A Ga atom (neighbours O at 1.84, 1.85, 1.90 and 2.00 Å; nearest metal In at 3.03 Å; 1.97 Å from the defect) at an O vacancy (charge +1; the missing O was bonded to 1 In and 2 Ga; nearest metals Ga at 2.0 Å, In at 2.1 Å, Ga at 2.6 Å, Ga at 2.9 Å and In at 3.6 Å) in amorphous In-Ga-O with In:Ga = 2:1 was studied in LAK on r2SCAN geometries (remark: not checked against measurements; a learned potential made the glass; the structure isn't a minimum in HSE06; it may ionize in a larger cell; the isotropic part lacks core polarization; this form is never the stable one in HSE06), where its ⁶⁹Ga isotropic hyperfine coupling constant equals 555 MHz, its gallium-69 principal hyperfine value of least magnitude equals 532 MHz, its intermediate-magnitude principal value of the ⁶⁹Ga hyperfine tensor equals 536 MHz and its ⁶⁹Ga hyperfine coupling A<sub>zz</sub> (largest-magnitude principal value) equals 598 MHz.
Within r2SCAN+rVV10, O<sub>3</sub> adsorbed on hydroxylated α-cristobalite SiO<sub>2</sub>(101) with 4.9 single Si–OH groups per nm² (coverage 0.61 per nm², intact) is found to have a surface distortion energy of 0.07 eV, an E(adsorbate in adsorbed geometry) − E(relaxed free adsorbate) of 0.00 eV, an adsorbate-surface interaction energy relative to the deformed fragments of -0.41 eV, a change in nonlocal dispersion energy on adsorption of -0.13 eV, a ΔZPE_ads of 0.03 eV and a largest harmonic wavenumber of the adsorbed species of 1242 1/cm.
Within B2GP-PLYP-D3(BJ)//ωB97X-D3(BJ), AgCl⁻ formation through loss of neutral CO in DEA to gaseous AgCl(CO) (remark: not checked against measurements) is found to have a thermochemical threshold E<sub>th</sub>(0 K) of -0.35 eV.
The reaction Hf(OtBu)4 → Hf(OtBu)3* + OtBu* (Hf(OtBu)4 = tetrakis(tert-butoxo)hafnium) at a full inhibitor layer of bis(dimethylamino)dimethylsilane (bound by SiMe2(NMe2)2 → SiC6H17N2* + ½ H2; 1.9 per nm²), less one molecule per cell, on clean (0001) surface of ruthenium (1.57 nm² cell) was studied in optB88-vdW//r2SCAN+rVV10 (remark: not checked against measurements; a product has no bond to the surface, and might desorb), where its reaction energy from the separated reactants to the adsorbed products equals 0.40 eV.
A Zn atom (bonded to 5 O; 3.87 Å from the defect) at an O vacancy holding one H (charge -1; as H on metal; the missing O was bonded to 1 In, 1 Ga and 2 Zn; nearest metals Zn at 1.9 Å, Ga at 1.9 Å, In at 2.3 Å, Zn at 2.4 Å and Ga at 3.5 Å) in amorphous InGaZnO4 of low density (5.53 g/cm³) was studied in LAK on r2SCAN geometries (remark: such values missed their lab check; a learned potential made the glass; it may ionize in a larger cell; metals trap two of the electrons, and in HSE06 such forms are almost never as stable as charge +1), where its ⁶⁷Zn NQCC (C_Q) equals -30.9 MHz.
Within RPBE on r2SCAN+rVV10 geometries, single Y atom on freestanding 1H-WS<sub>2</sub> monolayer with two adjacent S column vacancies (four S atoms missing) (remark: the same calculation in r2SCAN+rVV10 missed its lab check) is found to have a ΔE<sub>TS</sub> for atom permeation, referenced to the gas-phase atom of -0.44 eV and a saddle-point energy for permeation through the sheet, relative to an adatom on the pristine sheet of 0.79 eV.
F on O's site in amorphous In-Ga-Zn oxide (In:Ga:Zn = 2:1:3) (at an O site originally bonded to Ga at 1.89 Å, In at 2.09 Å, In at 2.19 Å, Fermi level at the conduction band minimum, against ½F2 and ½O2) was studied in HISS (remark: a learned potential made the glass; not checked against measurements; one site in one model; may include the glass's own relaxation; includes a lasting rearrangement of the glass), where its E<sub>form</sub>, charge state +1 equals -1.68 eV.
Within optB88-vdW//rev-vdW-DF2, the reaction CH3N* → CH3* + N* on Mo/N-terminated β-Mo2N(001) (remark: the same calculation in rev-vdW-DF2 missed its lab check) is found to have an activation energy (E<sub>a</sub>) relative to the adsorbed reactant state of 1.06 eV.
Within r2SCAN+rVV10, the band of the Hf-F stretch of F bonded to Hf (6 modes per cell) on fluorinated monoclinic HfO2(-111), with 18.3 F per nm² (1.3 nm² cell) (remark: not checked against measurements) is found to have an IR intensity per cell with the field normal to the surface of 230 km/mol.
A Ni atom occupying an In lattice site in bixbyite indium sesquioxide (charge 0, spin 1/2, on the In site with 6 O at a mean 2.18 Å, about Ci symmetry, nucleus: O with 1 Ni at 1.96 Å and 3 In at 2.20 to 2.27 Å, 1.96 Å from the atom with the most spin, mean of 2 alike) was studied in HSE06 hybrid DFT, where its Fermi contact hyperfine coupling a<sub>iso</sub> of ¹⁷O equals -8.60 MHz, its oxygen-17 anisotropic hyperfine constant b, defined by A∥ = a + 2b equals 5.38 MHz, its e²qQ/h for ¹⁷O equals -4.66 MHz, its quadrupole asymmetry parameter equals 0.38, its spin density integrated over the atom's Voronoi cell equals -0.042 electrons and its atomic p spin population ρ<sub>p</sub> (PAW sphere) equals -0.037 electrons.
Within r2SCAN ΔSCF on r2SCAN+rVV10 geometries, a C atom (in CH3Zn; bonded to 3 H and Zn) of reacted ZnMe2 (split into CH3Zn (on Rh) and CH3 (on Rh)) on pristine rhodium (111) substrate (coverage 1.01 per nm²) (remark: its lab check passed, but had no case like this; other products may be lower; a charge-transfer final state, so the main line may lie higher) is found to have a C 1s core-electron binding energy (CEBE) from E<sub>F</sub> on a scale anchored to one measured line of 282.80 eV.
Within rev-vdW-DF2, the reaction TiCpCl2* + AlH(CH3)2Cl* → Ti(CH3)CpCl2* + AlH(CH3)Cl* on Al-terminated γ-TiAl(110) (remark: this method missed its lab check; a bond is so stretched that an adsorbate may be little more than its pieces; the barrier may be far too high, as the path may not begin at the reactant's lowest pose; only an estimate, as no saddle converged; further bonds break past the saddle) is found to have an E<sub>act</sub> vs. separately adsorbed reactants of 1.24 eV.
A surface Ru atom (bonded to 6 Al and 4 Ru, and to F and B of the adsorbate; 0.1 Å above the adsorbate-free surface's top heavy atom; one of 2 alike) beside intact adsorbed BF3 on bare RuAl(110) (coverage 1.00 per nm²) was studied in PBEsol ΔSCF on r2SCAN+rVV10 geometries (remark: its lab check passed, but had no case like this; its calibration, in a metal, may not carry over), where its Ru 3d5/2 core-electron binding energy (CEBE) from E<sub>F</sub> on a scale anchored to one measured line equals 278.71 eV.
A surface Cu atom (bonded to H and 9 Cu, and to Si of the adsorbate; level with the adsorbate-free surface's top heavy atom; one of 3 alike) beside intact adsorbed Si3H8 on pristine copper (111) substrate (coverage 1.14 per nm²) was studied in RPBE ΔSCF on r2SCAN+rVV10 geometries (remark: its lab check passed, but had no case like this; partly dissociated, with a bond stretched by over 18%), where its Cu 2p3/2 core-electron binding energy (CEBE) from E<sub>F</sub> on a scale anchored to one measured line equals 933.24 eV and its ΔE<sub>B</sub>(Cu 2p3/2) relative to the substrate line equals 0.43 eV.
An O atom (bonded to 3 In at 2.07 to 2.15 Å) in amorphous In-Ga-Zn oxide (In:Ga:Zn = 3:1:1) (defect-free, quenched sample 3) was studied in LAK on r2SCAN geometries (remark: such values missed their lab check; a learned potential made the glass), where its ¹⁷O QCC (C_Q) equals 4.65 MHz.
Within ωB97X-D3(BJ), gaseous HfCl3(OiPr)⁺ (doublet, cation of: trichloro(isopropoxo)hafnium) is found to have a zero-point energy correction of 2.692 eV.
A Si atom (bonded to 3 O at 1.61 to 1.65 Å and 1 Si at 2.49 Å; 1.2 Å from the defect's centre; 5.6 Å into the amorphous SiO2 from the interface) at an O vacancy (charge 0; 5.2 Å into the amorphous SiO2 from the interface) in a stack of atomistic model 2 of SiO<sub>2</sub> on the (001) surface of silicon was studied in HSE06 ΔSCF (remark: atoms' shifts narrowly missed their lab check; one small model of the interface; the frozen core made Si's shifts 12% too large in test molecules; includes this model's interface dipole), where its Si 2p CLS vs. the average BE inside defect-free Si equals 3.63 eV.
hydrogen interstitial defect in a-In-Zn-O, In/Zn = 1/5 (150-atom sample no. 6) was studied in DD-PBE0 + transition-state theory with r2SCAN prefactors (remark: a learned potential made the glass; the activation energy is too high, to judge by measurements; the highest saddle's energy is only estimated), where its E<sub>a</sub> from an Arrhenius fit of the defect diffusivity over 100–400 °C, charge state +1 equals 0.91 eV and its common logarithm of the pre-exponential diffusion constant D₀ in cm² s⁻¹, charge state +1, 100 to 400 °C equals -2.1.
Within r2SCAN+rVV10, a neutral Te atom on Si's site in Si(001)-(2×1):Cl (2.36 nm² cell) (remark: this method missed its lab check; includes a rearrangement of the surface) is found to have an E(top layer) − E(layer 9) of -1.36 eV and a segregation energy from the ninth to the third atomic layer (under a dimer row), negative if favourable of -0.18 eV.
The reaction O-H* + HfCl4 → O-HfCl3* + HCl on amorphous MoO<sub>3</sub> with an OH density of 4.1 nm⁻², as a model of native Mo oxide (1.46 nm² cell, gas at 10 Pa) was studied in transition-state theory on optB88-vdW//r2SCAN+rVV10 (remark: r2SCAN+rVV10 missed its lab check on sticking probabilities; one patch of a glass that a learned potential made), where its activation energy for reaction out of the adsorbed state from the Arrhenius equation at 250 °C equals 0.31 eV, its log10[k(250 °C)/s⁻¹] for the adsorbed precursor state reacting equals 9.6, its lg(k<sub>rev</sub>/s⁻¹), T = 250 °C equals 11.3 and its log10 of the reactive uptake coefficient at 250 °C equals 0.0.
Within transition-state theory on r2SCAN-D4//PBE0-D3(BJ), the gas-phase reaction Si(NEt2)4 + H2S → Si(NEt2)3(SH) + HNEt2 (remark: not checked against measurements; the barrier from the reactants' complex may be much higher) is found to have a log10 of the effective first-order rate constant in s⁻¹ for 100 Pa of coreactant at 200 °C of -18.2, a log10 of the effective first-order rate constant in s⁻¹ for 100 Pa of coreactant at 300 °C of -14.8 and a log10 of the effective first-order rate constant in s⁻¹ for 100 Pa of coreactant at 400 °C of -12.3.
An O atom (bonded to N, and to Mo of the surface) of intact adsorbed NO on Mo(110), with half a layer of O in threefold hollows (2×1) (coverage 0.89 per nm²) was studied in RPBE ΔSCF on r2SCAN+rVV10 geometries (remark: a bond of the surface opens), where its O 1s core-electron binding energy (CEBE) from E<sub>F</sub> on a scale anchored to one measured line equals 530.99 eV.
Within DFT (PBEsol), ZrRhGe (space group Pnma) (r2SCAN structure, axes b < a < c) is found to have a specific Sharvin conductance, (111) plane of 0.453 ×10¹⁵ S/m².
one Sn atom on freestanding single-layer h-BN with an isolated B monovacancy was studied in RPBE on r2SCAN+rVV10 geometries (remark: the same calculation in r2SCAN+rVV10 missed its lab check), where its maximum binding energy over all sites, relative to the free atom (positive = bound) equals 6.77 eV and its energy of the most strongly bound site measured from the adatom state on the pristine sheet equals -6.73 eV.